Calculated properties

* amorphous In-Ga-Zn oxide (In:Ga:Zn = 1:4:1), O atom (bonded to 1 In and 2 Ga; 2.88 Å from the defect) at interstitial H (charge -1; as H on metal; nearest metals Zn at 1.7 Å, Zn at 1.7 Å, Ga at 2.6 Å, Ga at 3.1 Å and In at 3.3 Å): LAK on r²SCAN geometries (remark: such values missed their lab check; a learned potential made the glass; usually not the lowest form at this charge) C_Q (e²qQ/h) of ¹⁷O 4.74 MHz
* a-InZnO (In:Zn = 1:3), O atom (bonded to 3 Zn at 1.90 to 1.96 Å), defect-free, quenched sample 6: DFT (r2SCAN) (remark: such values missed their lab check; a learned potential made the glass) C_Q (e²qQ/h) of ¹⁷O -1.91 MHz, quadrupolar asymmetry 0.69
* a-InZnO (In:Zn = 1:2), O atom (bonded to 4 Zn at 1.92 to 2.07 Å), defect-free, quenched sample 5: HSE06 on r²SCAN geometries (remark: such values missed their lab check; a learned potential made the glass) C_Q (e²qQ/h) of ¹⁷O -1.56 MHz
* a-GaZnO (Ga:Zn = 1:5), O atom (bonded to 4 Zn at 1.95 to 2.07 Å), defect-free, quenched sample 6: HSE06 on r²SCAN geometries (remark: such values missed their lab check; a learned potential made the glass) C_Q (e²qQ/h) of ¹⁷O -1.66 MHz
* amorphous In-Ga oxide (In:Ga = 2:1), O atom (bonded to 3 In and 1 Ga; 3.74 Å from the defect) at an O vacancy (charge +2; the missing O was bonded to 1 In and 2 Ga; nearest metals Ga at 2.6 Å, In at 2.7 Å, In at 2.9 Å, Ga at 2.9 Å and Ga at 3.5 Å): HSE06 on r²SCAN geometries (remark: such values missed their lab check; a learned potential made the glass; includes a lasting rearrangement of the glass) C_Q (e²qQ/h) of ¹⁷O 2.08 MHz
* a-InZnO (In:Zn = 2:1), O atom (bonded to 3 In and 1 Zn; 3.94 Å from the defect) at interstitial H (charge -1; as a hydroxyl; nearest metals Zn at 2.1 Å, Zn at 2.4 Å, In at 2.7 Å, In at 2.8 Å and In at 2.9 Å): DFT (r2SCAN) (remark: such values missed their lab check; a learned potential made the glass; it may ionize in a larger cell; metals trap two of the electrons, and in HSE06 such forms are almost never as stable as charge +1) C_Q (e²qQ/h) of ¹⁷O -1.83 MHz, quadrupolar asymmetry 0.55
* amorphous In-Ga-Zn oxide (In:Ga:Zn = 2:3:1), O atom (bonded to 1 In and 2 Ga at 1.85 to 2.25 Å), defect-free, quenched sample 6: DFT (r2SCAN) (remark: such values missed their lab check; a learned potential made the glass) C_Q (e²qQ/h) of ¹⁷O 4.06 MHz, quadrupolar asymmetry 0.39
* amorphous Ga-Zn oxide (Ga:Zn = 1:2), O atom (of a hydroxyl; neighbours Ga at 1.92 Å (which has 4 O), Zn at 2.12 Å (4 O), Zn at 2.34 Å (5 O); H at 0.974 Å; 0.97 Å from the defect) at interstitial H (charge -1; as a hydroxyl; nearest metals Zn at 2.5 Å, Ga at 2.5 Å, Zn at 2.6 Å, Zn at 2.7 Å and Zn at 3.0 Å): LAK on r²SCAN geometries (remark: such values missed their lab check; a learned potential made the glass; metals trap two of the electrons, and in HSE06 such forms are almost never as stable as charge +1; includes a lasting rearrangement of the glass) C_Q (e²qQ/h) of ¹⁷O -6.42 MHz, quadrupolar asymmetry 0.47
* a-GaZnO (Ga:Zn = 1:1), O atom (bonded to 3 Ga at 1.85 to 1.98 Å), defect-free, quenched sample 5: HSE06 on r²SCAN geometries (remark: such values missed their lab check; a learned potential made the glass) C_Q (e²qQ/h) of ¹⁷O 5.47 MHz
* amorphous In-Ga-Zn oxide (In:Ga:Zn = 3:2:1), O atom (bonded to 3 In and 1 Zn; 3.17 Å from the defect) at interstitial H (charge +1; as a hydroxyl; nearest metals Ga at 2.4 Å, Zn at 2.4 Å, Zn at 2.6 Å, In at 2.6 Å and In at 2.7 Å): LAK on r²SCAN geometries (remark: such values missed their lab check; a learned potential made the glass) C_Q (e²qQ/h) of ¹⁷O -3.06 MHz
* a-InZnO (In:Zn = 5:1), O atom (bonded to 4 In; 3.94 Å from the defect) at interstitial H (charge +1; as a hydroxyl; nearest metals In at 2.5 Å, In at 2.6 Å, In at 2.7 Å, In at 2.8 Å and Zn at 2.9 Å): HSE06 on r²SCAN geometries (remark: such values missed their lab check; a learned potential made the glass) C_Q (e²qQ/h) of ¹⁷O 2.54 MHz
* a-InGaO (In:Ga = 1:2), O atom (bonded to 1 In and 2 Ga; 2.81 Å from the defect) at interstitial H (charge +1; as a hydroxyl; nearest metals Ga at 2.3 Å, In at 2.7 Å, Ga at 3.1 Å, In at 3.3 Å and Ga at 3.3 Å): LAK on r²SCAN geometries (remark: such values missed their lab check; a learned potential made the glass) C_Q (e²qQ/h) of ¹⁷O 5.29 MHz
* a-GaZnO (Ga:Zn = 2:1), O atom (bonded to 2 Ga and 1 Zn at 1.85 to 1.99 Å), defect-free, quenched sample 8: HSE06 on r²SCAN geometries (remark: such values missed their lab check; a learned potential made the glass; the sign means little, as η is near 1) C_Q (e²qQ/h) of ¹⁷O -6.05 MHz
* a-GaZnO (Ga:Zn = 5:1), O atom (bonded to 2 Ga and 1 Zn; 3.60 Å from the defect) at interstitial H (charge +1; as a hydroxyl; nearest metals Ga at 2.4 Å, Ga at 2.4 Å, Ga at 2.8 Å, Ga at 3.0 Å and Ga at 3.1 Å): DFT (r2SCAN) (remark: such values missed their lab check; a learned potential made the glass) C_Q (e²qQ/h) of ¹⁷O 5.88 MHz, quadrupolar asymmetry 0.28
* a-InGaO (In:Ga = 1:5), O atom (bonded to 1 In and 3 Ga; 3.84 Å from the defect) at an O vacancy (charge +2; the missing O was bonded to 3 Ga; nearest metals Ga at 2.1 Å, Ga at 2.5 Å, Ga at 2.8 Å, Ga at 3.1 Å and Ga at 3.2 Å): LAK on r²SCAN geometries (remark: such values missed their lab check; a learned potential made the glass) C_Q (e²qQ/h) of ¹⁷O 1.54 MHz
* amorphous In-Ga-Zn oxide (In:Ga:Zn = 5:1:6), O atom (bonded to 3 In and 1 Zn at 2.00 to 2.34 Å), defect-free, quenched sample 7: HSE06 on r²SCAN geometries (remark: such values missed their lab check; a learned potential made the glass) C_Q (e²qQ/h) of ¹⁷O 3.28 MHz
* amorphous InGaZnO_x (In/Ga/Zn molar ratio 2/1/3), O atom (bonded to 2 In and 1 Ga; to 2 In, 1 Ga and 1 Zn without the defect; 2.84 Å from the defect) at an O vacancy (charge +2; the missing O was bonded to 2 In and 2 Zn; nearest metals In at 2.4 Å, In at 2.4 Å, Zn at 2.6 Å, Zn at 3.4 Å and Zn at 3.5 Å): HSE06 on r²SCAN geometries (remark: such values missed their lab check; a learned potential made the glass) C_Q (e²qQ/h) of ¹⁷O 4.45 MHz
* InGaZnO$_4$ (amorphous, quench rate = 3 K/ps), O atom (bonded to 3 In and 1 Zn at 2.01 to 2.23 Å), defect-free, quenched sample 6: DFT (r2SCAN) (remark: such values missed their lab check; a learned potential made the glass) C_Q (e²qQ/h) of ¹⁷O 2.52 MHz, quadrupolar asymmetry 0.31
* amorphous InGaZnO_x (In/Ga/Zn molar ratio 5/1/3), O atom (of a hydroxyl; neighbours Zn at 2.15 Å (which has 4 O), In at 2.22 Å (6 O), Zn at 2.33 Å (5 O); H at 0.968 Å; 0.97 Å from the defect) at interstitial H (charge -1; as a hydroxyl; nearest metals Zn at 2.5 Å, Zn at 2.8 Å, In at 2.8 Å, In at 2.8 Å and Zn at 2.8 Å): DFT (r2SCAN) (remark: such values missed their lab check; a learned potential made the glass; it may ionize in a larger cell; metals trap two of the electrons, and in HSE06 such forms are almost never as stable as charge +1; includes a lasting rearrangement of the glass) C_Q (e²qQ/h) of ¹⁷O -7.12 MHz, quadrupolar asymmetry 0.04
* amorphous InGaZnO_x (In/Ga/Zn molar ratio 1/1/2), O atom (bonded to 1 In and 2 Ga; 2.95 Å from the defect) at two interstitial H from a split H2 (charge 0; as one H on metal and a hydroxyl; the metals nearest to either H are Zn at 1.6 Å, Zn at 2.5 Å, In at 2.6 Å, In at 2.6 Å and In at 2.8 Å): DFT (r2SCAN) (remark: such values missed their lab check; a learned potential made the glass) C_Q (e²qQ/h) of ¹⁷O 4.55 MHz, quadrupolar asymmetry 0.33
* amorphous InGaZnO_x (In/Ga/Zn molar ratio 4/2/3), O atom (bonded to 2 In and 1 Ga; 2.96 Å from the defect) at an O vacancy with one H 2.7 Å away (charge -1; as H on metal; the missing O was bonded to 1 In, 1 Ga and 1 Zn; the metals nearest to the vacant site are Zn at 1.8 Å, In at 1.8 Å, In at 2.8 Å, In at 2.9 Å and Ga at 3.1 Å): DFT (r2SCAN) (remark: such values missed their lab check; a learned potential made the glass; metals trap two of the electrons, and in HSE06 such forms are almost never as stable as charge +1) C_Q (e²qQ/h) of ¹⁷O 5.59 MHz, quadrupolar asymmetry 0.19
* a-InGaO (In:Ga = 1:1), O atom (bonded to 1 In and 2 Ga; 1.59 Å from the defect) at interstitial H (charge +1; as a hydroxyl; nearest metals Ga at 2.4 Å, In at 2.6 Å, In at 2.6 Å, In at 2.7 Å and In at 2.9 Å): LAK on r²SCAN geometries (remark: such values missed their lab check; a learned potential made the glass) C_Q (e²qQ/h) of ¹⁷O 2.92 MHz
* a-InZnO (In:Zn = 1:5), O atom (bonded to 1 In and 3 Zn; 2.76 Å from the defect) at two interstitial H from a split H2 (charge 0; as one H on metal and a hydroxyl; the metals nearest to either H are Zn at 1.6 Å, Zn at 2.4 Å, Zn at 2.5 Å, In at 2.6 Å and In at 2.7 Å): HSE06 on r²SCAN geometries (remark: such values missed their lab check; a learned potential made the glass; includes a lasting rearrangement of the glass) C_Q (e²qQ/h) of ¹⁷O 2.63 MHz
* a-InGaO (In:Ga = 3:1), O atom (bonded to 4 In; 3.48 Å from the defect) at an O vacancy holding one H (charge -1; as H on metal; the missing O was bonded to 4 In; nearest metals In at 2.0 Å, In at 2.3 Å, In at 2.3 Å, In at 2.3 Å and In at 3.6 Å): LAK on r²SCAN geometries (remark: such values missed their lab check; a learned potential made the glass; it may ionize in a larger cell; metals trap two of the electrons, and in HSE06 such forms are almost never as stable as charge +1) C_Q (e²qQ/h) of ¹⁷O -2.35 MHz